Relaxed structures from a DFT study of interstitial Li at the P core of the 90° Shockley partial in GaP (F-43m)

They can include metastable forms and reference structures, such as a clean host or a free molecule. Learned potentials proposed many of the starting structures, and made any amorphous part.

The defect in the dipole's cell (Ga288LiP288, net moment 1 μB), relaxed in r2SCAN:
577
Lattice="18.8726 -18.9398 0.0166 21.1277 18.9398 -0.0294 0 0 15.4207" pbc="T T T"
P 21.75 -13.014 0.008
Ga 17.309 -12.22 0.009
P 10.558 -9.857 0.017
P 17.276 -9.856 0.008
P 23.922 -9.84 0.004
Ga 19.507 -9.073 0.008
P 19.538 -6.71 0.011
P 26.159 -6.718 0.008
Ga 28.377 -5.968 0.027
Ga 8.264 -5.873 0.014
Ga 15.1 -5.9 0.002
Ga 21.765 -5.922 0.01
P 21.875 -3.559 0.013
P 28.44 -3.604 0.033
P 8.175 -3.514 0.011
P 15.224 -3.541 -0.001
Ga 3.657 -2.753 0.009
Ga 17.492 -2.758 0.006
Ga 24.099 -2.769 0.01
P 17.822 -0.408 0.006
P 24.393 -0.414 -0.004
Ga 1.055 0.4 0.009
Ga 7.592 0.392 0.048
Ga 20.049 0.403 -0.005
P 27.073 2.712 -0.005
P 34.087 2.713 0.001
P 20.332 2.758 0.004
P 13.812 2.886 -0.005
Ga 16.003 3.605 0.004
Ga 22.57 3.562 0.004
P 16.074 5.948 0.008
P 22.68 5.922 0.002
P 29.426 5.873 0.03
Ga 18.277 6.72 0.001
Ga 24.916 6.71 0.008
Ga 31.68 6.69 -0.003
P 11.669 9.05 -0.009
P 18.297 9.073 0.001
P 24.954 9.074 -0.001
Ga 13.877 9.811 0.025
Ga 20.504 9.868 -0.006
Ga 27.19 9.869 0.008
P 20.465 12.228 -0.014
P 27.165 12.237 -0.01
Ga 16.05 12.942 -0.01
Ga 22.679 13.021 -0.016
Ga 18.131 16.147 -0.025
P 3.3 -0.399 0.064
Ga 29.421 3.495 0.121
P 13.853 12.158 0.061
Ga 30.658 -2.893 0.198
Ga 13.384 0.587 0.235
P 31.254 -0.595 0.698
Ga 11.16 0.585 1.295
P 33.317 -0.598 1.623
P 11.77 -3.427 1.789
P 10.552 2.831 1.827
P 16.328 -16.169 1.929
Ga 18.546 -15.368 1.935
P 18.43 -13.011 1.934
P 25.042 -12.981 1.915
Ga 13.916 -12.25 1.936
Ga 20.649 -12.223 1.934
P 13.909 -9.865 1.932
P 20.614 -9.864 1.933
P 27.219 -9.861 1.919
Ga 16.155 -9.068 1.938
Ga 22.828 -9.07 1.934
Ga 29.441 -9.144 1.932
Ga 9.44 -9.024 1.949
P 29.433 -6.81 1.94
P 16.192 -6.697 1.943
P 22.855 -6.713 1.935
P 9.45 -6.629 1.936
Ga 18.439 -5.916 1.94
Ga 25.073 -5.94 1.933
Ga 11.71 -5.812 1.873
P 18.56 -3.552 1.948
P 25.16 -3.578 1.933
P 4.825 -3.527 1.944
Ga 33.749 -2.92 1.919
Ga 20.804 -2.754 1.94
Ga 27.373 -2.825 1.946
Ga 14.122 -2.697 1.907
P 27.661 -0.461 1.883
P 21.086 -0.396 1.942
Ga 23.325 0.408 1.92
Ga 37.775 0.413 1.892
P 4.072 2.764 1.919
P 17.041 2.757 1.932
P 23.68 2.759 1.929
Ga 32.842 3.439 1.925
Ga 6.242 3.611 1.889
Ga 19.253 3.555 1.935
Ga 12.715 3.669 1.901
P 32.793 5.841 1.915
P 19.359 5.916 1.93
P 26.049 5.903 1.931
P 12.763 5.997 1.927
Ga 8.369 6.74 1.876
Ga 14.979 6.714 1.935
Ga 21.577 6.717 1.931
P 14.986 9.056 1.947
P 21.613 9.08 1.924
P 28.333 9.07 1.935
Ga 17.188 9.842 1.93
Ga 23.837 9.876 1.925
P 17.152 12.195 1.926
P 23.812 12.241 1.916
Ga 19.348 13 1.916
Ga 26.04 13.049 1.92
P 19.241 15.359 1.901
Ga 21.432 16.168 1.9
P 21.12 18.53 1.903
Ga 31.628 -6.057 2.03
Ga 7.058 -2.681 1.977
P 14.631 -0.383 1.981
Ga 4.45 0.408 1.976
Ga 16.827 0.394 1.959
Ga 25.954 3.534 1.958
Ga 28.305 6.681 1.968
P 31.586 -3.716 2.15
P 6.735 -0.327 2.099
P 30.492 2.646 2.066
Ga 29.833 0.351 2.329
P 11.313 -0.349 3.522
P 36.606 -0.414 3.747
Ga 34.312 0.385 3.687
P 12.812 -6.631 3.834
Ga 10.755 -2.641 3.769
P 24.377 -0.409 3.846
Ga 1.081 0.405 3.838
Ga 26.59 0.371 3.776
P 34.055 2.736 3.825
P 13.742 2.764 3.817
P 7.281 2.889 3.838
Ga 36.304 3.555 3.818
Ga 9.478 3.657 3.771
P 9.467 5.996 3.798
P 24.975 9.093 3.849
P 20.459 12.215 3.843
P 27.219 12.294 3.843
Ga 22.671 13.011 3.841
P 22.557 15.37 3.829
Ga 18.127 16.169 3.815
P 19.652 -16.174 3.861
Ga 21.858 -15.377 3.866
P 15.07 -13.022 3.858
P 21.747 -13.02 3.862
Ga 17.306 -12.227 3.86
Ga 23.951 -12.229 3.857
P 10.558 -9.863 3.87
P 17.279 -9.863 3.86
P 23.909 -9.877 3.859
Ga 19.51 -9.076 3.861
Ga 26.118 -9.114 3.852
Ga 12.794 -9.023 3.852
P 26.117 -6.774 3.861
P 19.547 -6.714 3.862
Ga 28.337 -6.093 3.866
Ga 15.079 -5.873 3.869
Ga 21.772 -5.918 3.861
Ga 8.337 -5.767 3.87
P 28.326 -3.772 3.857
P 21.888 -3.557 3.861
P 34.843 -3.621 3.861
P 15.174 -3.504 3.879
P 8.357 -3.356 3.873
Ga 3.637 -2.762 3.861
Ga 24.113 -2.769 3.858
Ga 17.463 -2.741 3.874
P 3.304 -0.404 3.861
P 17.804 -0.392 3.93
Ga 13.523 0.386 3.891
Ga 20.048 0.404 3.896
P 27.072 2.708 3.884
P 20.341 2.761 3.863
Ga 15.95 3.541 3.854
Ga 22.58 3.564 3.86
P 16.045 5.902 3.86
P 22.691 5.929 3.856
P 29.425 5.859 3.913
Ga 11.672 6.742 3.853
Ga 18.256 6.692 3.857
Ga 24.93 6.72 3.857
Ga 31.678 6.682 3.851
P 18.286 9.05 3.854
P 11.666 9.077 3.86
Ga 13.886 9.8 3.881
Ga 20.494 9.854 3.852
Ga 27.215 9.908 3.855
P 13.871 12.137 3.915
Ga 16.05 12.96 3.857
Ga 29.398 3.469 3.98
Ga 30.444 -2.926 4.08
Ga 7.728 0.582 4.098
P 29.872 -0.616 4.613
Ga 9.946 0.578 5.165
P 27.813 -0.605 5.534
P 33.44 -0.465 5.658
Ga 37.734 0.401 5.69
P 10.52 2.823 5.682
Ga 8.373 6.733 5.741
P 19.238 15.37 5.747
P 21.122 18.541 5.727
P 16.305 -16.177 5.776
Ga 18.532 -15.379 5.786
P 18.422 -13.018 5.789
P 25.041 -12.98 5.797
Ga 13.95 -12.21 5.785
Ga 20.643 -12.23 5.79
P 20.608 -9.869 5.79
P 27.221 -9.861 5.78
P 13.927 -9.838 5.776
Ga 16.171 -9.058 5.786
Ga 22.822 -9.077 5.785
Ga 29.436 -9.12 5.805
Ga 9.439 -9.025 5.796
P 29.431 -6.783 5.814
P 16.208 -6.694 5.783
P 22.847 -6.721 5.79
P 9.449 -6.632 5.796
Ga 25.064 -5.962 5.79
Ga 18.453 -5.913 5.789
Ga 11.706 -5.815 5.78
P 4.802 -3.553 5.782
P 18.58 -3.554 5.788
P 25.136 -3.607 5.792
P 11.757 -3.425 5.779
Ga 27.348 -2.915 5.771
Ga 20.826 -2.754 5.792
Ga 33.736 -2.833 5.771
Ga 7.02 -2.696 5.782
Ga 14.078 -2.677 5.828
P 21.147 -0.401 5.801
Ga 4.296 0.4 5.819
Ga 16.665 0.404 5.848
Ga 23.378 0.414 5.791
P 4.066 2.768 5.782
P 17.019 2.756 5.79
P 23.678 2.768 5.79
Ga 19.245 3.548 5.786
Ga 32.923 3.544 5.79
Ga 6.245 3.612 5.788
Ga 12.722 3.575 5.752
Ga 25.942 3.551 5.783
P 12.751 5.931 5.767
P 19.354 5.912 5.785
P 26.043 5.917 5.788
P 32.845 5.912 5.773
Ga 14.962 6.688 5.788
Ga 21.575 6.709 5.782
Ga 28.294 6.706 5.812
P 14.981 9.035 5.803
P 21.61 9.072 5.779
P 28.329 9.086 5.788
Ga 17.185 9.826 5.78
Ga 23.835 9.863 5.777
P 17.157 12.179 5.773
P 23.804 12.226 5.768
Ga 19.347 13.006 5.767
Ga 26.029 13.03 5.765
Ga 21.432 16.177 5.752
Ga 31.638 -6.05 5.853
P 31.609 -3.708 5.922
P 6.482 -0.382 5.856
P 14.375 -0.325 5.95
P 30.69 2.701 5.906
Ga 31.3 0.4 6.176
P 9.794 -0.372 7.373
Ga 10.401 -2.664 7.617
P 36.746 -0.422 7.648
Ga 26.853 0.377 7.624
Ga 34.541 0.368 7.552
Ga 9.494 3.628 7.626
P 19.642 -16.175 7.716
Ga 21.848 -15.376 7.721
P 15.076 -13.01 7.715
P 21.751 -13.013 7.718
Ga 17.31 -12.218 7.719
Ga 23.947 -12.188 7.713
P 10.56 -9.852 7.726
P 17.279 -9.853 7.718
P 23.923 -9.838 7.715
Ga 19.511 -9.068 7.719
Ga 26.139 -9.071 7.707
Ga 12.805 -9.045 7.707
P 12.842 -6.669 7.687
P 19.548 -6.705 7.721
P 26.161 -6.715 7.719
Ga 28.379 -5.962 7.737
Ga 8.264 -5.872 7.724
Ga 15.102 -5.898 7.713
Ga 21.777 -5.914 7.72
P 34.843 -3.65 7.682
P 28.441 -3.595 7.735
P 8.175 -3.513 7.722
P 15.227 -3.538 7.71
P 21.901 -3.548 7.721
Ga 3.657 -2.752 7.72
Ga 17.496 -2.755 7.718
Ga 24.134 -2.757 7.72
P 17.829 -0.406 7.719
P 24.545 -0.408 7.652
Ga 1.054 0.4 7.72
Ga 20.059 0.403 7.709
P 27.118 2.729 7.678
P 34.086 2.714 7.697
P 7.333 2.776 7.694
P 20.335 2.759 7.716
P 13.811 2.886 7.707
Ga 16.001 3.608 7.716
Ga 22.575 3.563 7.713
Ga 36.311 3.566 7.688
P 16.072 5.95 7.719
P 22.682 5.923 7.714
P 29.433 5.873 7.73
P 9.462 5.969 7.663
Ga 11.672 6.712 7.692
Ga 18.276 6.723 7.713
Ga 24.921 6.705 7.715
Ga 31.681 6.697 7.701
P 11.667 9.051 7.705
P 18.296 9.075 7.712
P 24.956 9.071 7.71
Ga 13.88 9.801 7.73
Ga 20.503 9.869 7.705
Ga 27.19 9.872 7.714
P 20.465 12.229 7.697
P 27.164 12.239 7.701
Ga 16.051 12.94 7.695
Ga 22.679 13.022 7.695
P 22.569 15.382 7.683
Ga 18.13 16.149 7.677
P 3.3 -0.399 7.775
Ga 7.592 0.392 7.759
Ga 29.421 3.485 7.774
P 13.858 12.144 7.761
Ga 30.666 -2.904 7.906
Ga 13.381 0.589 7.948
P 31.283 -0.607 8.379
Ga 11.158 0.586 9.007
P 33.331 -0.607 9.323
P 11.771 -3.426 9.499
P 10.551 2.831 9.538
P 16.326 -16.17 9.636
Ga 18.545 -15.368 9.645
P 18.431 -13.01 9.644
P 25.042 -12.98 9.626
Ga 13.922 -12.245 9.644
Ga 20.65 -12.222 9.645
P 13.913 -9.86 9.641
P 20.616 -9.861 9.644
P 27.218 -9.858 9.631
Ga 16.159 -9.065 9.647
Ga 22.831 -9.066 9.645
Ga 29.437 -9.135 9.645
P 22.863 -6.707 9.646
P 9.451 -6.627 9.646
Ga 18.445 -5.912 9.649
Ga 25.08 -5.93 9.646
Ga 11.711 -5.81 9.583
P 25.183 -3.567 9.648
Ga 33.763 -2.928 9.62
Ga 14.122 -2.696 9.617
Ga 20.821 -2.749 9.646
P 21.142 -0.395 9.629
P 27.739 -0.447 9.615
Ga 23.409 0.4 9.588
Ga 37.761 0.411 9.592
P 4.072 2.764 9.63
P 17.041 2.76 9.642
P 23.698 2.756 9.632
Ga 32.849 3.448 9.62
Ga 25.972 3.524 9.612
Ga 6.242 3.612 9.6
Ga 19.253 3.557 9.644
Ga 12.714 3.67 9.612
P 32.801 5.848 9.619
P 19.359 5.918 9.64
P 26.057 5.897 9.639
P 12.763 5.997 9.638
Ga 8.368 6.742 9.587
Ga 14.978 6.715 9.646
Ga 21.577 6.718 9.64
P 21.613 9.081 9.635
P 28.335 9.075 9.642
Ga 17.186 9.843 9.64
Ga 23.837 9.876 9.634
P 17.15 12.197 9.635
P 23.811 12.241 9.626
Ga 19.346 13.002 9.625
Ga 26.04 13.049 9.631
P 19.236 15.361 9.608
Ga 21.428 16.169 9.608
P 21.111 18.53 9.609
Ga 9.442 -9.02 9.657
P 29.429 -6.8 9.656
P 16.198 -6.693 9.652
Ga 31.636 -6.08 9.728
P 4.824 -3.527 9.655
P 18.573 -3.548 9.655
Ga 27.403 -2.809 9.667
Ga 7.057 -2.681 9.688
P 14.631 -0.382 9.69
Ga 4.449 0.408 9.687
Ga 16.827 0.396 9.667
P 30.511 2.665 9.732
Ga 28.308 6.689 9.656
P 14.985 9.057 9.659
P 31.614 -3.753 9.831
P 6.734 -0.327 9.809
Ga 29.942 0.36 10.027
P 11.313 -0.349 11.233
Ga 34.309 0.376 11.399
P 12.815 -6.628 11.543
Ga 10.755 -2.641 11.479
P 36.607 -0.415 11.456
Ga 26.628 0.327 11.536
Ga 1.074 0.405 11.546
P 34.054 2.73 11.525
P 13.742 2.764 11.527
P 7.281 2.889 11.549
Ga 36.305 3.552 11.527
Ga 9.478 3.658 11.482
P 9.467 5.997 11.508
P 22.553 15.371 11.538
Ga 18.127 16.168 11.526
P 19.651 -16.174 11.571
Ga 21.857 -15.375 11.577
P 15.07 -13.024 11.567
P 21.748 -13.018 11.572
Ga 17.306 -12.228 11.57
Ga 23.953 -12.225 11.567
P 10.563 -9.857 11.579
P 17.28 -9.863 11.57
P 23.913 -9.871 11.57
Ga 19.511 -9.075 11.571
Ga 26.121 -9.102 11.563
Ga 12.798 -9.019 11.561
P 26.124 -6.76 11.575
P 19.549 -6.713 11.572
Ga 28.339 -6.052 11.582
Ga 15.082 -5.871 11.577
Ga 21.775 -5.916 11.572
Ga 8.337 -5.768 11.58
P 28.363 -3.728 11.585
P 21.896 -3.555 11.571
P 34.844 -3.622 11.573
P 15.177 -3.502 11.587
P 8.357 -3.356 11.583
Ga 3.634 -2.762 11.571
Ga 24.124 -2.767 11.573
Ga 17.468 -2.739 11.579
P 3.3 -0.404 11.57
P 17.818 -0.391 11.628
P 24.394 -0.408 11.55
Ga 13.523 0.386 11.6
Ga 20.069 0.402 11.58
P 27.079 2.719 11.587
P 20.346 2.76 11.566
Ga 15.949 3.543 11.564
Ga 29.439 3.531 11.622
Ga 22.585 3.559 11.56
P 16.045 5.904 11.572
P 22.694 5.925 11.562
P 29.433 5.895 11.615
Ga 11.671 6.745 11.563
Ga 18.255 6.694 11.567
Ga 24.931 6.718 11.56
Ga 31.694 6.692 11.554
P 11.665 9.08 11.57
P 18.284 9.052 11.565
P 24.976 9.091 11.557
Ga 13.886 9.802 11.595
Ga 20.493 9.856 11.562
Ga 27.216 9.906 11.564
P 13.869 12.137 11.628
P 20.457 12.216 11.553
P 27.219 12.293 11.554
Ga 16.048 12.959 11.568
Ga 22.669 13.012 11.551
Ga 30.519 -2.914 11.747
Ga 7.728 0.583 11.809
P 30.108 -0.636 12.149
Ga 9.946 0.578 12.875
P 27.722 -0.581 13.412
P 33.503 -0.464 13.405
Ga 37.732 0.399 13.403
P 10.521 2.824 13.392
P 21.121 18.541 13.439
P 16.302 -16.178 13.488
Ga 18.53 -15.38 13.496
P 18.421 -13.019 13.5
P 25.041 -12.979 13.507
Ga 13.952 -12.213 13.496
Ga 20.643 -12.231 13.501
P 20.607 -9.87 13.501
P 27.222 -9.859 13.49
P 13.926 -9.841 13.486
Ga 16.169 -9.06 13.496
Ga 22.822 -9.076 13.496
Ga 29.436 -9.114 13.514
Ga 9.441 -9.026 13.507
P 29.432 -6.776 13.522
P 16.206 -6.696 13.492
P 22.845 -6.721 13.502
P 9.449 -6.633 13.506
Ga 25.061 -5.954 13.503
Ga 18.45 -5.916 13.497
Ga 11.707 -5.815 13.49
P 4.801 -3.554 13.491
P 18.575 -3.556 13.495
P 25.139 -3.602 13.512
P 11.758 -3.426 13.489
Ga 27.351 -2.888 13.504
Ga 20.82 -2.757 13.497
Ga 33.745 -2.837 13.493
Ga 7.02 -2.696 13.492
Ga 14.08 -2.677 13.536
P 21.131 -0.403 13.501
Ga 4.294 0.4 13.528
Ga 16.674 0.402 13.549
Ga 23.356 0.409 13.487
Li 28.428 1.688 13.491
P 4.066 2.768 13.492
P 17.021 2.755 13.497
P 23.672 2.763 13.497
Ga 19.247 3.545 13.491
Ga 32.962 3.542 13.499
Ga 6.245 3.613 13.498
Ga 12.723 3.575 13.462
Ga 25.924 3.566 13.498
P 12.752 5.931 13.476
P 19.355 5.909 13.493
P 26.04 5.925 13.498
P 32.842 5.907 13.485
Ga 8.373 6.735 13.451
Ga 14.962 6.692 13.501
Ga 21.576 6.707 13.489
Ga 28.291 6.707 13.526
P 14.979 9.04 13.518
P 21.61 9.07 13.487
P 28.329 9.086 13.5
Ga 17.184 9.828 13.492
Ga 23.835 9.862 13.485
P 17.155 12.181 13.486
P 23.803 12.226 13.477
Ga 19.345 13.006 13.478
Ga 26.029 13.029 13.475
P 19.235 15.37 13.461
Ga 21.43 16.177 13.464
Ga 31.639 -6.04 13.569
P 31.614 -3.7 13.637
P 6.481 -0.382 13.565
P 30.696 2.705 13.626
P 14.38 -0.325 13.656
Ga 31.347 0.363 13.847
P 9.794 -0.373 15.082
Ga 10.401 -2.665 15.327
Ga 34.567 0.373 15.295
Ga 9.494 3.628 15.336
P 19.642 -16.176 15.426
Ga 21.848 -15.377 15.431
P 15.074 -13.011 15.428
Ga 23.947 -12.189 15.423
Ga 26.138 -9.072 15.417
Ga 12.803 -9.048 15.418
P 12.84 -6.672 15.398
P 34.842 -3.65 15.407
P 36.764 -0.422 15.374
Ga 26.653 0.322 15.351
P 7.334 2.776 15.404
Ga 36.314 3.567 15.403
P 9.463 5.969 15.372
Ga 11.674 6.712 15.401
P 22.569 15.381 15.393
